Simulation summary

At the r2SCAN+rVV10//rev-vdW-DF2 level, Si2H6* → SiH3SiH2* + H* on Rh(211) with 1.7 hfac ligands per nm² preadsorbed (1.78 nm² cell, hfac: hexafluoroacetylacetonate) (remark: the same calculation in rev-vdW-DF2 missed its lab check on clean surfaces' barriers; the layer rearranges into a higher form than its reference, and a lower one may exist; an adsorbate has partly split; an adsorbed state may be short-lived; the layer has a lower arrangement that the search missed; the search may have missed a lower arrangement of the layer; the saddle is mainly another motion than the bond's breaking; the slab's lower magnetic state isn't used) shows an Ea,rev (from separately adsorbed products) of 3.58 eV. At the r2SCAN+rVV10//rev-vdW-DF2 level, the reaction Si3H8* → SiH3SiH2* + SiH3* on Si-terminated NbSi2(10-12) precovered with 7.8 CH3 per nm² (1.53 nm² cell) (remark: the same calculation in rev-vdW-DF2 missed its lab check on clean surfaces' barriers; the surface itself rearranges; the layer rearranges into a higher form than its reference, and a lower one may exist; the saddle has no imaginary mode on a rigid slab; may include a further rebuilding of the surface; further bonds break past the saddle) shows an Ea,rev (from separately adsorbed products) of 1.70 eV. According to RPBE//rev-vdW-DF2, the reaction SiH2Cl2* → SiH2Cl* + Cl* on Ni-terminated δ-Ni2Si(100) (axes b < a < c) precovered with 13.4 Si per nm² (1.05 nm² cell) (remark: the surface itself rearranges) has an Ea,rev (from separately adsorbed products) of 1.76 eV and an apparent activation energy relative to the gas-phase reactant of 0.69 eV. According to RPBE//rev-vdW-DF2, the reaction Si3H8* → SiH3SiH2SiH2* + H* on Co/Si-terminated CoSi(100) precovered with 3.4 CO per nm² (1.17 nm² cell) (remark: an adsorbate has partly split; the top lies below the separated reactants or products) has an Ea,rev (from separately adsorbed products) of 0.58 eV. According to RPBE//rev-vdW-DF2, the reaction SiH2Cl2* → SiHCl2* + H* on Si-terminated MnP-type RhSi(011) (axes b < a < c) precovered with 4.4 CH2CHCH2 per nm² (A = 1.58 nm²) (remark: the layer rearranges into a higher form than its reference, and a lower one may exist; DFT didn't follow the whole path) has an Ea,rev (from separately adsorbed products) of 1.59 eV, an apparent activation energy relative to the gas-phase reactant of 2.50 eV and a ΔETS relative to the clean surface (gas-phase reference for both) of 2.24 eV. According to RPBE//rev-vdW-DF2, the surface reaction HCOOH* → CHOH* + O* over Mo(110) in the presence of 2.3 adsorbed acac groups per nm² (1.75 nm² cell, acac: acetylacetonate) (remark: the layer has a lower arrangement that the search missed; the top lies below the separated reactants or products) has an Ea,rev (from separately adsorbed products) of 1.45 eV. At the optB88-vdW//rev-vdW-DF2 level, dissociation of adsorbed OH into H* and O* on Ir(211) at an O precoverage of 9.1 nm⁻² (A = 1.09 nm²) (remark: the same calculation in rev-vdW-DF2 missed its lab check on clean surfaces' barriers; the layer rearranges into a lower form than its reference; the layer rearranges into a higher form than its reference, and a lower one may exist; the layer has a lower arrangement that the search missed; the search may have missed a lower arrangement of the layer) shows an Ea,rev (from separately adsorbed products) of 0.62 eV. According to RPBE//rev-vdW-DF2, the reaction HCOOH* → CHOH* + O* on Ru(0001) precovered with 1.3 (Cp) per nm² (1.59 nm² cell) (remark: an adsorbed state may be short-lived) has an Ea,rev (from separately adsorbed products) of 1.11 eV. At the optB88-vdW//rev-vdW-DF2 level, chlorine transfer to the surface (SiCl4* → SiCl3* + Cl*) on tetragonal WSi2(112) with Si termination and an initial Cl adatom density of 4.8 nm⁻² (A = 1.24 nm²) (remark: the same calculation in rev-vdW-DF2 missed its lab check on clean surfaces' barriers; the surface itself rearranges; the layer rearranges into a higher form than its reference, and a lower one may exist; the barrier may be too high, as the path starts above the reactants' lowest state) shows an Ea,rev (from separately adsorbed products) of 1.88 eV. According to optB88-vdW//rev-vdW-DF2, SiH3SiH2(ads) → SiH3(ads) + SiH2(ads) on Mo3Si(110) (Si termination, O precoverage 5.9 nm⁻²) (A = 1.35 nm²) (remark: the same calculation in rev-vdW-DF2 missed its lab check on clean surfaces' barriers; the layer rearranges into a higher form than its reference, and a lower one may exist) has an Ea,rev (from separately adsorbed products) of 0.60 eV and a ΔETS relative to the clean surface (gas-phase reference for both) of 0.30 eV. According to rev-vdW-DF2, the reaction SiHCl3* → SiHCl2* + Cl* on Ru/Si-terminated CsCl-type RuSi(110) precovered with 16.5 Ru per nm² (0.97 nm² cell) (remark: this method missed its lab check on clean surfaces' barriers; the surface itself rearranges; the program warned about an electronic state; an adsorbed state may be short-lived; the saddle is mainly another motion than the bond's breaking; further bonds break past the saddle) has an Ea,rev (from separately adsorbed products) of 2.66 eV. At the r2SCAN+rVV10//rev-vdW-DF2 level, SiHCl3* ⟶ SiHCl2* + Cl* on a 9.0 nm⁻² Cl-precovered, Si-terminated CoSi2(111) surface (A = 1.12 nm²) (remark: the same calculation in rev-vdW-DF2 missed its lab check on clean surfaces' barriers; the surface itself rearranges; the layer rearranges into a higher form than its reference, and a lower one may exist; the barrier may be too high, as the path starts above the reactants' lowest state; the saddle has no imaginary mode on a rigid slab; may include a further rebuilding of the surface; the saddle is mainly another motion than the bond's breaking) shows an Ea,rev (from separately adsorbed products) of 1.79 eV. According to optB88-vdW//rev-vdW-DF2, CH2C(O)CHCCH* → CH2CCHCCH* + O* on Al-precovered Al/Ir-terminated IrAl(110) (11.7 Al/nm²) (A = 1.02 nm²) (remark: the same calculation in rev-vdW-DF2 missed its lab check on clean surfaces' barriers; the surface itself rearranges; an adsorbed state may be short-lived) has an Ea,rev (from separately adsorbed products) of 2.19 eV. At the RPBE//rev-vdW-DF2 level, the reaction Si2H6* → 2 SiH3* on Si-terminated PtSi(011) (axes b < a < c) precovered with 5.1 F per nm² (A = 1.58 nm²) (remark: only an estimate, as no saddle converged) shows an Ea,rev (from separately adsorbed products) of 2.45 eV, an apparent activation energy relative to the gas-phase reactant of 2.80 eV and a ΔETS relative to the clean surface (gas-phase reference for both) of 1.85 eV. According to optB88-vdW//rev-vdW-DF2, TaCl dissociation (TaCl* → Ta* + Cl*) on Al3Ta(110), Al terminated, at an Al precoverage of 17.2 per nm² (A = 1.4 nm²) (remark: the same calculation in rev-vdW-DF2 missed its lab check on clean surfaces' barriers; the surface itself rearranges; an adsorbed state may be short-lived; a lower path, on which other bonds change too, may exist) has an Ea,rev (from separately adsorbed products) of 0.22 eV. At the RPBE//rev-vdW-DF2 level, the surface reaction Si2H6* → SiH3SiH2* + H* over IrSi(011), Si-terminated, axes b < a < c, with a preadsorbed Cl density of 8.9 per nm² (A = 1.57 nm²) shows an Ea,rev (from separately adsorbed products) of 2.30 eV and an apparent activation energy relative to the gas-phase reactant of 2.01 eV.